DFT results

At the PBE+D3(BJ) level, WZrSSe3 (space group P3m1) (on the lattice of WMoSSe3) shows an avg. NN distance r_NN of 2.544 Å and an average nearest-neighbor distance at the 6-coordinate Zr site of 2.634 Å. According to GGA-PBEsol, Zr₃Nb₃SnSb (space group R3) ([11̄00]–[0001] shear strain: +1.12%) has an avg. NN distance r_NN of 2.766 Å, a shortest Sn–neighbor distance in the first coordination shell of 2.986 Å and a maximum distance from Sn to its first-shell neighbors of 3.066 Å. According to GGA-PBE, Cr₅B₃ (space group I4/mcm) (uniaxial strain ∥ [001]: -3.6%, transverse dimensions constant) has an avg. NN distance r_NN of 2.069 Å, a shortest Cr–neighbor distance in the first coordination shell of 2.125 Å and a maximum distance from Cr to its first-shell neighbors of 2.456 Å. According to GGA-PBE, Zn₂Si₂S₃Te₃ (space group C2/m) ([001]–[010] shear strain: +3%) has an avg. NN distance r_NN of 2.433 Å, a shortest S–neighbor distance in the first coordination shell of 2.203 Å and a maximum distance from S to its first-shell neighbors of 2.717 Å. At the GGA-PBEsol level, CdMnTe₂ (space group Cm) (uniaxial strain ∥ [010]: +3.6%, transverse dimensions constant) shows an avg. NN distance r_NN of 2.729 Å, a shortest Mn–neighbor distance in the first coordination shell of 2.699 Å and a maximum distance from Mn to its first-shell neighbors of 2.752 Å. At the GGA-PBEsol level, PdSeO4 (space group C2/c) (+3.6% shear strain between [100] and [010]) shows an avg. NN distance r_NN of 1.741 Å, a shortest O–neighbor distance in the first coordination shell of 1.688 Å and a maximum distance from O to its first-shell neighbors of 1.695 Å. According to r²SCAN, Si3Ge5 (space group Pmm2) (+1.5% biaxial strain in the (100) plane, other dimensions held) has an avg. NN distance r_NN of 2.419 Å, a shortest Ge–neighbor distance in the first coordination shell of 2.422 Å and a maximum distance from Ge to its first-shell neighbors of 2.476 Å. At the r²SCAN level, LiBPbO4 (space group I-4) (on the lattice of LiBGeO4) shows an avg. NN distance r_NN of 1.580 Å and an average nearest-neighbor distance at the 4-coordinate Pb site of 2.036 Å. According to GGA-PBEsol, Cu₂InAlO₄ (space group P3̄m1) (+3% biaxial (101̄0) strain at constant perpendicular cell length) has an avg. NN distance r_NN of 1.936 Å, a shortest Cu–neighbor distance in the first coordination shell of 1.888 Å and a maximum distance from Cu to its first-shell neighbors of 1.897 Å. According to GGA-PBEsol, ScAgZr2O6 (space group I-42m) (on the lattice of ScAgTi2O6) has an avg. NN distance r_NN of 2.032 Å and an average nearest-neighbor distance at the 6-coordinate Zr site of 1.978 Å. According to r²SCAN, WNbCSi (space group R3m) (+3.6% biaxial strain in the (0001) plane, other dimensions held) has an avg. NN distance r_NN of 2.312 Å, a shortest Si–neighbor distance in the first coordination shell of 2.724 Å and a maximum distance from Si to its first-shell neighbors of 3.242 Å. According to GGA-PBE, Hf3Si3N8 (space group P-6) (on the lattice of Ge3Si3N8) has an avg. NN distance r_NN of 1.784 Å and an average nearest-neighbor distance at the 4-coordinate Hf site of 2.016 Å.